- titanium disilicide (TiSi2) (Fddd, #70), hydrogen displaced off-center from the silicon lattice site, with a the shortest axis and c the longest: LAK + defect scattering theory (remark: not checked against measurements) orientationally averaged specific residual resistivity (dilute limit) 27.0 μΩ cm per at.%
- Ge–O bond cleavage in Ge(OH)3-OSiH3 (a cluster model of SiGe oxide) by H2SO4 in aqueous solution, 3 further explicit waters, etchant at 1 mol/L, its parts already together, an alternative to the lowest path found, associative path: PBE0-D3(BJ)/SMD//B3LYP-D4 (remark: this method missed its lab check; rough, as a constrained structure stands in for a saddle) overall free-energy barrier ΔG‡ (25 °C, largest climb from the reactants or any earlier minimum) 40.9 kJ mol⁻¹
- Si0.5Ge0.5(100)-(2×1):Cl surface with one Cl bonded to each dimer atom, recoil ejection of Cl from the surface, kick 25° from the outward normal at a random open azimuth to the Cl atom, which has 1 Cl-Ge bond to the surface and is outermost, 1.22 nm² cell at 0 K: HSE06 on r²SCAN geometries (remark: not checked against measurements) frozen-geometry removal energy E_rem of neutral Cl 3.54 eV
- (0001)-oriented β-Si3N4 covered by NH2 and NH species at respective areal densities of 6.0 and 6.0 per nm², etch step (*N)2SiF2 + HCOOH(g) → (*N)SiF2(OCHO) + *NH (HCOOH breaking the Si-N back bond; once the site has reacted with 1 HF; the site also has a dative bond to *NH2), 1.50 nm² cell: HSE06-D3(BJ)//r²SCAN+rVV10 (remark: other bonds change too) calculated E_gap (thin slab, incl. surface states, products adsorbed) 4.48 eV
- aqueous deprotonation step [AsO2(OH)2]⁻ → [AsO3(OH)]²⁻ + H⁺: r²SCAN-D4/SMD//B3LYP-D4 with 12 explicit outer waters (remark: the same calculation in ωB97M-V/SMD missed its lab check; the method's mean absolute error on like measurements is 2.6 log units) dissociation constant (pKa, 25 °C) 6.3
- gaseous Ru(NH2)3, name: triamidoruthenium: ωB97M-V//ωB97X-D3(BJ) ΔE for anion relaxation from the neutral equilibrium structure -0.02 eV
- uncovered (111) face of CoSi2 with a terminal silicon–cobalt–silicon trilayer, N atom (in C8H24N4Ta; bonded to 2 C and Ta, and to Si of the surface) of reacted Ta(NMe2)5 (split into C8H24N4Ta (on Co and Si) and C2H6N (on Si)), coverage 0.91 per nm²: r²SCAN ΔSCF on r²SCAN+rVV10 geometries (remark: its lab check passed, but had no case like this; other products may be lower) binding energy of the N 1s photoemission line (zero at the Fermi level, calibrated using one measured line) 398.77 eV
- iridium (Ir) (Fm-3m, #225), point defect Mn_Ir: PBEsol local magnetic moment of the Mn defect atom, positive when parallel to the cell's total moment 2.40 μB
- gaseous Zn(NHMe)2, name: bis(methylamido)zinc: ωB97X-D3(BJ) Zn–N distance (center to ligand) 1.801 Å, bond angle ∠(N–Zn–N) 180 degrees
- N on O's site in amorphous In-Ga oxide (In:Ga = 2:1), at an O site originally bonded to Ga at 1.83 Å, In at 2.11 Å, In at 2.19 Å, Fermi level at the conduction band minimum, against ½N2 and ½O2: HSE06 (relaxed in HSE06) (remark: a learned potential made the glass; not checked against measurements, and a related check on crystals missed; one site in one model) defect formation energy E^f[X^q] for q = +1 5.55 eV, defect formation energy E^f[X^q] for q = 0 4.62 eV, defect formation energy E^f[X^q] for q = -1 4.23 eV
- α-aluminium, diffusion of aluminum-site manganese via aluminum vacancies, path: the lowest for long-range travel: PBEsol (remark: a rival form or path lies close; this method missed its lab check) lowest principal value of the migration dipole tensor, P_saddle − ⟨P_ground⟩ with the ground state averaged over its orientations (positive when it dilates the lattice) 0.2 eV, intermediate principal component of the activation elastic dipole, saddle point minus orientation-averaged ground state (positive if it expands the crystal) 4.4 eV, ΔP_max, largest principal elastic dipole of the transition state after subtracting the orientation-averaged ground-state dipole (positive for dilatation of the crystal) 7.9 eV
- EtNH2 adsorbed on fluorinated α-Al2O3(0001), with 15.3 bridging F per nm², coverage 0.73 per nm², intact: r²SCAN+rVV10 surface preparation energy (distortion to the adsorption geometry) 0.05 eV, adsorbate preparation energy 0.00 eV, interaction energy of the deformed adsorbate and surface -0.37 eV, E_ads,nl (nonlocal dispersion part of the adsorption energy) -0.19 eV
- polar orthorhombic (Pca21) Hf0.5Zr0.5O2 with Ga on 3.12% of the cation sites, Sc on 3.12% of the cation sites and compensating vacancies on 1.56% of the O sites, stress-free, one quasi-random Hf15Zr15GaScO63 cell, lowest unconstrained path found for polarization reversal in 32 formula units: LDA (remark: not checked against measurements) activation barrier for ferroelectric switching 41.7 meV per formula unit
- clean Cu(111) surface, reaction CoCp2 → C10H9Co* + H* (by C-H scission; CoCp2 = bis(cyclopentadienyl)cobalt), 0.88 nm² cell, gas at 10 Pa: transition-state theory on optB88-vdW//r²SCAN+rVV10 (remark: r2SCAN+rVV10 missed its lab check on sticking probabilities) Arrhenius parameter Ea for the rate constant from the adsorbed state at 250 °C 1.00 eV, log10[k(250 °C)/s⁻¹] for the adsorbed precursor state reacting 2.2, log10 of the reverse rate constant in s⁻¹ at 250 °C 5.5, log10 of the reaction probability per impingement at T = 250 °C -5.0
- gas-phase ion-pair formation e⁻ + Co(CO)(NO)(CNMe) → Co(CO)(CNMe)⁺ + NO⁻ + e⁻, CNMe: methyl isocyanide: PBE0-D3(BJ)//ωB97X-D3(BJ) (remark: not checked against measurements) minimum energy thermochemically required for the reaction at 0 K 7.38 eV
- Ge–Si hydrolysis (cluster: GeH2(OH)-SiH3, model for: SiGe, reagent and solvent: water), 3 further explicit waters, in pure water, an alternative to the lowest path found, direct path with no adduct: LC-ωPBE-D3(BJ)/SMD//B3LYP-D4 (remark: this method missed its lab check; ωB97M-V's barriers for Ge and SiGe are far above those from measured etch rates) overall free-energy barrier ΔG‡ (25 °C, largest climb from the reactants or any earlier minimum) 182.5 kJ mol⁻¹
- dissociation of adsorbed CH3CH to adsorbed CH3 and CH on Si-terminated HfSi(210) (lattice constants b < c < a): rev-vdW-DF2 carbon–carbon distance in the transition structure (bond being broken) 2.32 Å, modulus of the imaginary harmonic frequency of the transition structure on a rigid slab 399 1/cm, Bader charge on the adsorbate in the transition state (net) -1.56 e, ZPE correction to the forward barrier -0.13 eV
- gas-phase electron-impact dissociative ionization CH2FCHF + e⁻ → F⁺ + CH2FCH + 2e⁻, parent molecule: 1,2-difluoroethyl radical: B2GP-PLYP-D3(BJ)//ωB97X-D3(BJ) (remark: not checked against measurements; a ground state's spin is unsure) minimum energy thermochemically required for the reaction at 0 K 22.53 eV
- clean W(110) surface, tetrakis(ethylmethylamido)hafnium adsorbed on a full inhibitor layer of acetylacetone (enol) (bound by Hacac → C5H7O2* + ½ H2; 2.7 per nm²), less one molecule per cell,, 1.48 nm² cell, gas at 10 Pa: transition-state theory on rev-vdW-DF2//r²SCAN+rVV10 (remark: not checked against measurements; with estimated vibrations) log10 of the equilibrium site occupancy (fraction of sites) by the intact molecule at 250 °C, neglecting reactions -8.7
- Mo(110) clean surface, reaction H2 → H* + H* (dissociative adsorption), 1.12 nm² cell: r²SCAN+rVV10 TS bond length of the H–H bond that is cleaved 1.04 Å, lower bound on the imaginary mode frequency at the first-order saddle point 691 1/cm
- the reaction Al(CH3)2Cl* → Al(CH3)2* + Cl* on Al/Sc-terminated Al3Sc(111): RPBE//rev-vdW-DF2 (remark: this method puts whole depositions too far uphill) ΔE_rxn (species adsorbed separately) -0.07 eV
- bimolecular gas-phase addition step BH3 + MoO2Br2 → MoH(O)(BH2O)Br2: ωB97M-V//ωB97X-D3(BJ) (remark: not checked against measurements) H(TS) − ΣH(isolated starting reactants) at 298 K for step 2 of 2 on the singlet path -60.4 kJ mol⁻¹
- gaseous SbCl2⁻, anion of: antimony dichloride: ωB97M-V//ωB97X-D3(BJ) (remark: a ground state's spin is unsure) multiplicity of the most stable spin state 1
- ligand redistribution TiI4(g) + SiH(CH3)3(g) → TiHI3(g) + SiI(CH3)3(g): ωB97X-D3(BJ) length of the newly formed Ti–H bond in the first product 1.65 Å, Ti–H Mayer bond order in the first product (new bond) 0.97, q_Ti (Hirshfeld, product 1) 0.24 e, length of the new silicon–iodine bond in the second reaction product 2.45 Å, Si–I Mayer bond order in the second product (new bond) 1.06, q(Si) (Hirshfeld, second product) 0.35 e
- the aqueous oxidation of the Si-Ge bond of SiH2(OH)-GeH3 (a cluster model of SiGe) by peracetic acid, 3 further explicit waters, etchant at 1 mol/L, multistep oxidation: r²SCAN-D4/SMD//B3LYP-D4 (remark: this method missed its lab check; in ωB97M-V/SMD it lies below a neighboring minimum, so is no barrier from that side) Gibbs free energy change from the isolated reactants to the second transition state (involving 2 H transfers) at 25 °C 50.7 kJ mol⁻¹
- SiO2(101) (α-cristobalite, 4.9 Si-H/nm²), aniline adsorbed, 1.63 nm² cell: r²SCAN+rVV10 shortest distance from the molecule's H to the surface's O 2.25 Å, Bader charge of the adsorbate 0.02 e
- elementary step SiI3CH3* → SiI2CH3* + I* on the Si-terminated (210) surface of TiSi (cell with b < c < a): harmonic transition-state theory on rev-vdW-DF2 (remark: this method missed its lab check on barriers; an adsorbate has partly split; the saddle is mainly another motion than the bond's breaking) log10 k_fwd (s⁻¹) at 200 °C 11.9, log10 k_fwd (s⁻¹) at 300 °C 12.0, log10 k_fwd (s⁻¹) at 400 °C 12.0
- N/β-Mo2N(001) (single adatom, clean surface): transition-state theory on RPBE with rev-vdW-DF2's prefactor (remark: the same calculation in r2SCAN+rVV10 missed its lab check on barriers) hop frequency per pathway in the second easiest direction at 25 °C 8.6e-26 s⁻¹, hop frequency per pathway in the second easiest direction at 100 °C 3.3e-18 s⁻¹, hop frequency per pathway in the second easiest direction at 250 °C 1.4e-09 s⁻¹, hop frequency per pathway in the second easiest direction at 400 °C 8.5e-05 s⁻¹
- Cu2SnTe3 (Imm2, #44), r2SCAN structure, axes a < c < b: PBEsol + Boltzmann transport with a constant relaxation time (remark: the same calculation in r2SCAN missed its lab check on Hall coefficients for a constant mean free path; without dispersion, so weakly bound layers or chains may lie too far apart; it has a gap, or nearly one, in some functional, so may be no metal; a component's sign depends on the scattering that is assumed; so anisotropic that a polycrystal's value can lie far from the mean) normal Hall coefficient at 295 K (low field along a, negative for n-type conduction) -94.1 ×10⁻¹⁰ m³/C, low-field Hall coefficient R0 for H ∥ b at T = 295 K -59.1 ×10⁻¹⁰ m³/C, initial slope dρ_H/dB of the ordinary Hall resistivity at 295 K for B ∥ c (negative if electron-like) -130 ×10⁻¹⁰ m³/C, orientation-averaged normal Hall coefficient at 295 K (low field, negative for n-type conduction) -94.5 ×10⁻¹⁰ m³/C
- isolated system of one neutral hydrogen atom and one neutral iron atom, lowest electronic state found, head-on collision, by centre-of-mass energy: scalar-relativistic MP2 (remark: not checked against measurements; less sure, as one determinant describes the pair poorly) distance of closest approach r0 at E = 1 eV 1.075 Å
- yttrium tetraboride (YB4) (P4/mbm, #127), r2SCAN structure: LAK a-axis ρ₀λ figure of merit in the constant-mean-free-path approximation 41.7 ×10⁻¹⁶ Ω m², c-axis ρ₀λ figure of merit in the constant-mean-free-path approximation 19.9 ×10⁻¹⁶ Ω m², resistivity-mean free path product ρλ in the constant-λ approximation (from the orientationally averaged conductivity) 30.6 ×10⁻¹⁶ Ω m²
- reaction Ir(CH3C(O)CHC(CH2)O)(acac)* → Ir(acac)* + CH3C(O)CHC(CH2)O* on Si-terminated IrSi(011) (axes b < a < c), acac: acetylacetonate: harmonic transition-state theory on rev-vdW-DF2 (remark: this method missed its lab check on barriers; the barrier may be too low, as DFT didn't follow the whole path; the barrier may be far too high, as the path may not begin at the reactant's lowest pose) log10 k_fwd (s⁻¹) at 200 °C 3.6, log10 k_fwd (s⁻¹) at 300 °C 5.6, log10 k_fwd (s⁻¹) at 400 °C 7.0, 300 °C reverse rate constant per site at unit coverages, log10(k/s⁻¹) -0.3